When Mg2CoTa2O8 in No. 15 is calculated with r2SCAN+U shifted to the HSE06 gap, the refractive index for 589 nm light polarised parallel to the b-axis is 2.01, the refractive index at 589 nm for light polarized at 38° to a is 2.02 and the refractive index (589 nm, 38° from c) is 2.06.

When Ba2Ag6Zn3 in No. 189 is calculated with r²SCAN, the nearest-neighbour bond length d(Ag–Zn) is 2.64 Å and the nearest-neighbour bond length d(Ba–Ag) is 3.40 Å.

When MnPtCuGa in No. 216 is calculated with r²SCAN, the DOS at the Fermi level (SOC included) is 0.36 per eV per atom.

We ran r²SCAN on NbCo in No. 62 and found that its total magnetic moment per atom is 0.0 μ_B/atom.

When lutetium(III) bromide (LuBr3) in No. 148 is calculated with HSE06, the computed energy gap is 5.2 eV.

When SrSn2O3 in Pcca is calculated with r2SCAN+rVV10, the nearest-neighbour bond length d(Sn–O) is 2.10 Å and the nearest-neighbour bond length d(Sr–O) is 2.46 Å.

When CaNb2F12 in No. 5 is calculated with r2SCAN+rVV10, the bulk modulus B0 is 18 GPa.

When ZnAl5S8 in No. 216 is calculated with r²SCAN, the colour parameter L* is 42, the redness (a*) is -5, the yellowness (b*) is -10 and the C* (CIELAB color) is 11.

When Fe6CN in No. 148 is calculated with r2SCAN with spin–orbit coupling, the magnetocrystalline anisotropy coefficient is 1.22 MJ/m³, the magnetic anisotropy ΔE is 0.10 meV per magnetic atom, the μ₀H_a is 1.5 T, the magnetic hardness parameter is 0.60, the upper bound on (BH)_max is 837 kJ/m³ and the magnetic polarization J (spin only) is 2.05 T.

When Ti5FeSb2 in No. 140 is calculated with r²SCAN, the modulus of rigidity is 60.2 GPa, the elastic modulus (E) is 155 GPa, the ν is 0.29, the theoretical density is 6.43 g/cc, the K is 122 GPa and the Ranganathan–Ostoja-Starzewski anisotropy index is 0.62.

We ran r²SCAN on MgAg3Zn8 in No. 156 (remark: metallic, and in good metals electrons carry most of the heat) and found that its bulk/shear modulus ratio is 1.97, its speed of sound (longitudinal) is 4.45 km s⁻¹, its transverse sound velocity is 2.45 km s⁻¹, its average acoustic velocity is 2.73 km s⁻¹, its TD is 328 K and its glass limit of κ_lat is 0.85 W/(m·K).

We ran r2SCAN+rVV10 shifted to the HSE06 gap on Na3YU2Te6 in No. 12 and found that its real part of the refractive index at 589 nm with the electric field 28° off the b axis is 2.55, its refractive index at 589 nm for light polarized at 39° to a is 2.61 and its refractive index (589 nm, 49° from c) is 2.59.